First-principles data

Task: estimate the r2SCAN+rVV10 result for C18H28N2O9 (C2, no. 5).
Answer: electron effective mass along the b axis 2.5 mₑ and electron effective mass along a 17 mₑ

Task: estimate the r2SCAN meta-GGA result for Ho3ScO6 (R-3, no. 148).
Answer: conduction-band effective mass parallel to the ab plane 0.59 mₑ and me* along c 0.50 mₑ

Task: estimate the r2SCAN+rVV10 result for FrPbAs (R3m).
Answer: conduction-band effective mass parallel to the ab plane 0.48 mₑ and me* along c 0.86 mₑ

Q: What does r2SCAN+rVV10 give for HgP2 (R3m, no. 160)?
A: The conduction-band effective mass parallel to the ab plane is 0.19 mₑ and the me* along c is 0.36 mₑ.

Q: What does r2SCAN meta-GGA give for Na2Cr2O7 (P-1, no. 2)?
A: The effective electron mass at 23° to the ab-plane normal is 7.0 mₑ, the effective mass of electrons at an angle of 18° to [110] is 8.2 mₑ and the effective mass of electrons at an angle of 20° to [1−10] is 13 mₑ.

Q: What does r2SCAN+rVV10 give for Tl4YCl7 (C2/m, no. 12)?
A: The electron effective mass along the b axis is 0.52 mₑ, the effective mass of electrons at an angle of 25° to the crystallographic c axis is 0.77 mₑ and the effective mass of electrons at an angle of 18° to [101] is 2.6 mₑ.

Q: What does r2SCAN+rVV10 give for FrAgPS3 (C2/m, no. 12)?
A: The electron effective mass along the b axis is 0.29 mₑ, the effective mass of electrons at an angle of 5° to the crystallographic c axis is 0.45 mₑ and the effective mass of conduction electrons along a direction inclined 5° to the reciprocal lattice vector a* is 4.8 mₑ.

Task: estimate the r2SCAN+rVV10 result for Cs3La2DyS6 (C2/m, no. 12).
Answer: electron effective mass along the b axis 0.53 mₑ, effective mass of conduction electrons along a direction inclined 8° to the reciprocal lattice vector a* 0.54 mₑ and effective mass of electrons at an angle of 8° to the crystallographic c axis 0.60 mₑ